Calculated properties

ZnAl2Se4 (101) surface (I-42m), d_slab = 9.7 Å by BLYP → electron affinity (EA) 3.49 eV